First-principles data

Na2LiLaV2O8 (P-3m1, trigonal) was studied in r²SCAN, where its theoretical minimum vertical gap between the valence and conduction bands equals 4.05 eV.

B2SeS (P-3m1) was studied in HSE, where its theoretical minimum vertical gap between the valence and conduction bands equals 3.83 eV.

spinel Y2CdS4 (Fd-3m) was studied in r2SCAN+rVV10, where its theoretical minimum vertical gap between the valence and conduction bands equals 1.54 eV.

Within HSE, GeOF2 (P2_1/c, monoclinic) is found to have a theoretical minimum vertical gap between the valence and conduction bands of 5.40 eV.

Within HSE, Na2ZrTeO6 (P2_1/c, monoclinic) is found to have a theoretical minimum vertical gap between the valence and conduction bands of 4.62 eV.

Within HSE, Sr4Bi2O (I4/mmm, tetragonal) is found to have a theoretical minimum vertical gap between the valence and conduction bands of 1.60 eV.

Within HSE, TlAsSe2 (P2_1, monoclinic) is found to have a theoretical minimum vertical gap between the valence and conduction bands of 1.70 eV.

Sm2Bi4O9 (P2_12_12, orthorhombic) was studied in r²SCAN (remark: 4f levels left out), where its theoretical minimum vertical gap between the valence and conduction bands equals 1.53 eV.

ilmenite-type magnesium metastannate (R-3, rhombohedral) was studied in HSE, where its theoretical minimum vertical gap between the valence and conduction bands equals 4.77 eV.

strontium hydroxide bromide (C2/m, monoclinic) was studied in HSE, where its theoretical minimum vertical gap between the valence and conduction bands equals 5.75 eV.

LiBiO2 (C2/c, monoclinic) was studied in HSE, where its theoretical minimum vertical gap between the valence and conduction bands equals 3.46 eV.

TlBiO2 (I-4m2) was studied in HSE, where its theoretical minimum vertical gap between the valence and conduction bands equals 1.12 eV.